First-principles data

compound; space group; method; remark; result
ZrPtGe; F-43m, no. 216; LDA; -; "min. optical phonon freq. at Γ (imag. as negative) 180.8 cm⁻¹; direction-averaged optical dielectric constant 17.15; n_avg (long-wavelength limit, mean over directions) 4.141; refractive index difference n_e − n_o 0.000"
Al3BP2As2; Pmm2, no. 25; LDA; -; "directional harmonic mean hole mass ⟨1/m_h*⟩⁻¹ 0.296 mₑ; Hill-averaged shear modulus G_H 53.90 GPa; Hill-averaged Young's modulus 135.4 GPa; polycrystalline Poisson's ratio ν (Hill average) 0.256; Vickers hardness (empirical model) 8.139 GPa"
Co2GaAl; P4/mmm, no. 123; PBE; -; theoretical E_g 0.00 eV
HgZn2Se3; Immm, no. 71; PBE; doubtful: it includes the strain energy of another functional's geometry; heat of formation -0.24 eV/atom